With GGA-PBEsol, we obtain for MnFeNi [I4mm, #107] (remark: doubtful) an E_f of 0.0 eV/atom. With GGA-PBEsol, we obtain for MnWSi₂ [Amm2, #38] an E_f of -0.1 eV/atom. With PET-OMAD-S+D3(BJ) (machine-learned potential), we obtain for W3S3TeSe2 [Cm] an E_f of -0.7 eV/atom. With r²SCAN, we obtain for CsKH₂F₄ [I422, #97] (remark: doubtful: it includes the strain energy of another functional's geometry) an E_f of -2.4 eV/atom. With PET-OMat-S+D3(BJ) (machine-learned potential), we obtain for a two-dimensional crystal of ordered SiAs₀.₅P₀.₅ [Cm, #8] (1 layer) an E_f of 0.0 eV/atom. With PET-MAD-S 1.6 (machine-learned potential), we obtain for In₂C₃N₆ [R-3c, #167] an E_f of -0.1 eV/atom. Calculations on Y₃Ag₃Pb₂Si [P-62m, #189] with GGA-PBE yield an E_f of -0.4 eV/atom. With PET-OMAD-S (machine-learned potential), we obtain for BiSb₃Te₆ [Cm, #8] (remark: doubtful: it includes the strain energy of another functional's geometry) an E_f of -0.1 eV/atom. Calculations on PdNb₂S₆ [C2/m, #12] with rev-vdW-DF2 yield an E_f of -1.0 eV/atom. Experimentally, GaAs (F-43m) has a formation enthalpy of -74.1 kJ/mol, or -0.384 eV/atom (zincblende, 298.15 K). With PBE+D3(BJ), we obtain for zinc blende GaAs [F-43m, #216] (remark: doubtful: it includes the strain energy of another functional's geometry) an E_f of -0.3 eV/atom. With PET-MAD-S 1.6 (machine-learned potential), we obtain for VIr₃ [I4/mmm, #139] an E_f of -0.4 eV/atom. Calculations on chalcopyrite LiGaTe₂ with GGA-PBE yield an E_f of -0.6 eV/atom. Calculations on ordered Ga₀.₅Al₀.₅P [Cm, #8] with PBE+D3(BJ) (remark: doubtful: it includes the strain energy of another functional's geometry) yield an E_f of -0.5 eV/atom. Calculations on In₂ScGaAl₄N₈ [Cm, #8] with GGA-PBEsol (remark: doubtful: it includes the strain energy of another functional's geometry) yield an E_f of -0.9 eV/atom. Calculations on Ba₂Pb₂Zr₃NbO₁₂ [I4mm, #107] with GGA-PBE (remark: doubtful: it includes the strain energy of another functional's geometry) yield an E_f of -2.7 eV/atom. With DFT-LDA, we obtain for Sr₃CrN₃ [P6₃/m, #176] (remark: doubtful: it includes the strain energy of another functional's geometry) an E_f of -1.1 eV/atom.